Simulation summary

According to HSE06+D3(BJ), Br at the S position (site 2 of 4) in Nb2MoVS8 (No. 187) (sublattice concentration 1/24) has a substitution energy of 1.11 eV.

At the vdW-DF-C09 level, Ti3MoSi4 (Cmc21) shows a density of states within about 0.4 eV of the Fermi level of 0.590 states/eV per atom.

According to DFT (r2SCAN), a neutral In-on-Rh antisite in RhIn4 (P2/m) (30-atom cell) has a mean outward shift of the defect site's first shell of neighbours of 0.198 Å and a largest shift of a host atom of 0.221 Å.

At the HSE03 level, Zn at the Ni position in MgCu2-type ScNi2 (doped with 3.12% zinc) shows a density of states within about 0.4 eV of the Fermi level of 0.563 states/eV per atom.